HfRh₆Al₅(010) slab (Cmmm), t_film = 6.3 Å by SOGGA → work function 4.82 eV
HfAuIn(110) slab (I4/mmm), t_film = 7.2 Å by SOGGA → work function 4.18 eV
Co₃CuAl₄(110) slab (P2/m), t_film = 6.9 Å by DFT-PBEsol → work function 4.63 eV
La₃Mn₂N₅(010) slab (Immm), t_film = 3.7 Å by DFT-r2SCAN (remark: not the ground state) → work function 2.80 eV
Ca₂Zn₃Ge(010) slab (Pmc2₁), t_film = 7.7 Å by DFT-r2SCAN → work function 2.64 eV
Ru₂CuAl₃(101) slab (P4/mmm), t_film = 11.4 Å by SOGGA → work function 3.93 eV
ordered ZrZnGa₀.₅Al₀.₅, thin film exposing the (112̄0) face, approximately 8 Å thick by DFT-PBEsol → work function 4.46 eV
HfNi₇As₂(100) slab (I4/mmm), t_film = 3.7 Å by DFT (LDA) → work function 4.28 eV